## C12H15Cl3 in P-1
r2SCAN+rVV10 results
energy separation ΔE to the next valence band: 0.26 eV

## O4Pa2S in R-3m
r2SCAN shifted to the HSE06 gap + SOC results
theoretical E_onset − Eg: 0.09 eV
direct absorption onset at α = 10 μm⁻¹: 2.53 eV
direct-transition absorption coefficient α(589 nm): 0.00 per μm
maximum theoretical PV efficiency for a 0.5-micrometer-thick absorber (direct absorption only): 17.6 %